Task: estimate the DFT (r2SCAN) result for InNSc$_{2}$ (#194).
Answer: density 5.30 g/cm3, energy relative to competing phases 39 meV/atom, cohesive energy 5.14 eV per atom and total density of states (TDOS) at E$_{F}$ 0.54 per eV per atom

Task: estimate the DFT (r2SCAN) result for B$_{2}$NbTa$_{2}$ (#65).
Answer: density 12.54 g/cm3, energy relative to competing phases 0 meV/atom, cohesive energy 7.68 eV per atom and total density of states (TDOS) at E$_{F}$ 0.25 per eV per atom

Task: estimate the DFT (r2SCAN) result for BIrRe (#186).
Answer: density 18.15 g/cm3, energy relative to competing phases 140 meV/atom, cohesive energy 7.17 eV per atom and total density of states (TDOS) at E$_{F}$ 0.41 per eV per atom

Q: What does DFT (r2SCAN) give for Cl$_{4}$Cs$_{2}$Mg (#227)?
A: The density is 2.73 g/cm3, the energy relative to competing phases is 105 meV/atom and the cohesive energy is 3.35 eV per atom.

Task: estimate the r2SCAN+rVV10 result for SSe$_{5}$ (#13).
Answer: density 4.29 g/cm3, energy relative to competing phases 38 meV/atom and cohesive energy 2.73 eV per atom

Task: estimate the rev-vdW-DF2 result for BiTeI (Pmmn).
Answer: density 6.59 g/cm3 and energy relative to competing phases 66 meV/atom
Experiment gives BiTeI (P3m1) a density of 6.91 g/cm³.

Task: estimate the r2SCAN+rVV10 result for K3Mo2O7 (I4/mmm).
Answer: density 4.34 g/cm3, energy relative to competing phases 56 meV/atom, cohesive energy 5.14 eV per atom and total density of states (TDOS) at E$_{F}$ 0.32 per eV per atom

Task: estimate the r2SCAN+D4 result for NbP$_{4}$Si$_{2}$ (#160).
Answer: density 3.35 g/cm3, energy relative to competing phases 58 meV/atom and total density of states (TDOS) at E$_{F}$ 0.26 per eV per atom

Task: estimate the DFT (r2SCAN) result for Al$_{4}$C$_{4}$Ti (#164).
Answer: density 3.38 g/cm3, energy relative to competing phases 51 meV/atom, cohesive energy 5.84 eV per atom and total density of states (TDOS) at E$_{F}$ 0.14 per eV per atom

Task: estimate the r2SCAN+rVV10 result for AgBiS$_{3}$Sn (#156).
Answer: density 6.43 g/cm3, energy relative to competing phases 53 meV/atom and cohesive energy 3.42 eV per atom

Q: What does r2SCAN+rVV10 give for KYCd2Te4 (P-3m1)?
A: The density is 5.12 g/cm3, the energy relative to competing phases is 35 meV/atom and the cohesive energy is 3.30 eV per atom.

Task: estimate the DFT (r2SCAN) result for NH4GaSiO4 (Pna21).
Answer: density 2.81 g/cm3, energy relative to competing phases -11 meV/atom and cohesive energy 4.59 eV per atom